Si dangling bond (backed by three O) with As in place of the Si near the interface of SiO2 on Si0.75Ge0.25(001) strained to Si, in the amorphous SiO₂, 3.6 Å away from interface 2 by DFT-r2SCAN (remark: one site in one model; shallow levels aren't counted) => q (E_VBM ≤ EF ≤ E_CBM, Si₀.₇₅Ge₀.₂₅) 0.00 e
boron nitride (BN) (space group F-43m, cubic), N vacancy at the perfect screw dislocation, b = 1/2⟨110⟩, line direction ⟨110⟩, lowest-energy core structure found, one defect per 10.2 Å of line by HSE06 on r2SCAN geometries (remark: not checked against measurements) => most stable charge state at the dislocation core with the Fermi level at mid-gap 1 e, equilibrium charge state q in the bulk for EF = E_VBM + Eg/2 1 e, (+1/0) transition level above the bulk valence band maximum for the defect at the dislocation core 3.35 eV, (0/-1) transition level above the bulk valence band maximum for the defect at the dislocation core 3.50 eV, (+3/+2) transition level above the bulk valence band maximum for the defect in bulk material 0.47 eV, (+2/+1) transition level above the bulk valence band maximum for the defect in bulk material 0.64 eV
pristine Cu(111), N atom (bonded to 2 C and Mo, and to Cu of the surface; one of 2 alike) of intact adsorbed Mo(NtBu)2(NMe2)2, areal coverage of 0.67 per square nanometer by r2SCAN on r2SCAN+rVV10 geometries => ground-state Bader charge of N -1.18 e, atoms-in-molecules (AIM) charge on N with the core vacancy present and its charge counted -1.17 e, Bader electrons gained by the adsorbate upon core-hole creation (overestimates the charge transfer) 0.66
vitreous SnO₂, reaction Sn-O + HCl → Sn-Cl + H-O of one molecule with one Sn-O bond, single 2.05 Å bond picked for low TS energy, attacked Sn 5-fold coordinated by O, leaving O 3-fold coordinated by Sn with its other bonds at 106° and 126° to this one by rev-vdW-DF2 on r2SCAN+rVV10 geometries (remark: the same calculation in r2SCAN+rVV10 missed its lab check on reaction energies; a learned potential made the glass; other bonds change too; the search is unsure in glasses with a metal; the molecule falls apart with no barrier; the attacked bond doesn't fully break) => ΔEr with respect to the isolated gas molecule and the empty glass host (exothermic if < 0) 0.66 eV
a-In–Ga–Zn–O with cation ratio In:Ga:Zn = 4:2:3, Zn atom (bonded to 4 O; 2.98 Å from the defect) at an O vacancy holding one H (charge -1; as H on metal; the missing O was bonded to 1 In, 1 Ga and 1 Zn; nearest metals Ga at 1.8 Å, Zn at 2.5 Å, In at 2.6 Å, Zn at 3.0 Å and In at 3.5 Å) by LAK on r2SCAN geometries (remark: such values missed their lab check; a learned potential made the glass; it may ionize in a larger cell; metals trap two of the electrons, and in HSE06 such forms are almost never as stable as charge +1) => nuclear quadrupole coupling constant C_Q of ⁶⁷Zn 54.8 MHz
clean 4H-SiC (11-20), O atom (bonded to H and C) of intact adsorbed acetylacetone (enol), areal coverage of 0.93 per square nanometer by r2SCAN+rVV10 (remark: at best metastable, as a reacted form is lower) => length of the O–H bond 0.98 angstrom, length of the O–C bond 1.44 angstrom, vertical position with respect to the top non-H surface atom prior to adsorption 2.0 angstrom
wet-etch step in which H₃PO₄ in water breaks the Zr-O bond of the ZrO₂ cluster model ZrF₃-OZr(OH)₃, plus 3 explicit H2O, etchant conc. 1 M, route beginning with attachment of the incoming group to the metal by r2SCAN-D4/SMD//B3LYP-D4 (remark: this method missed its lab check; includes the metal's uptake of water; the metal may hold too few waters; forms with a further bridge, which can be much lower, were left out) => G(TS4) − G(separated reactants) for Zr-O cleavage at 25 °C -92.4 kJ mol⁻¹, free energy of the product complex with respect to the isolated reactants at 25 °C -102.6 kJ mol⁻¹
titanium monosilicide (TiSi) (space group Pnma, orthorhombic), Mg-for-Si substitution (Mg_{Si}) by RPBE on r2SCAN geometries (remark: not checked against measurements) => dissolution energy of Mg with elemental bulk Mg and Si as reference states 2.54 eV
Ga dangling bond (backed by three As) with Ge in place of the Ga near the interface of Al2O3 on In0.5Ga0.5As(110), d = 0.8 Å from interface 2 into In₀.₅Ga₀.₅As, lower In₀.₅Ga₀.₅As(110)/Al₂O₃ interface by TASK (remark: one site in one model; shallow levels aren't counted) => q(EF = E_VBM), In₀.₅Ga₀.₅As 1 e, thermodynamically stable charge state at EF = E_CBM in In₀.₅Ga₀.₅As 0.00 e
F-terminated Si(110) (one F per surface Si atom), etch step (*Si)(*SiF)SiF2 + HCl(g) → (*Si)SiClF2 + *SiHF (HCl breaking the Si-Si chain bond; once the site has reacted with 1 F2), simulation cell of 1.25 nm² by r2SCAN+rVV10 (remark: not checked against measurements) => energy of adsorption before reaction (negative = favourable) -0.27 eV, reaction energy ΔEr (product relative to isolated reactants) -0.44 eV
germanium (Ge) (space group Fd-3m, cubic), cleavage through a sheet of Sn on Ge sites in the (111) plane, Sn areal density 1.79 nm⁻², i.e. 1 per 4 in-plane primitive cells, uncharged cell, interlayer spacing 2.46 Å at the cut by DFT-r2SCAN (remark: on a k-mesh that may miss the band edges) => calculated band gap at a rigid opening of 2.2 Å 0.00 eV
diffusion of the pair of substitutional Cu and a vacancy on Al sites along the Σ5 (210)[001] symmetric tilt grain boundary in L12 Al3Sc by DFT-PBEsol (remark: not checked against measurements) => point-defect segregation energy from bulk Al₃Sc (negative if exothermic) -1.47 eV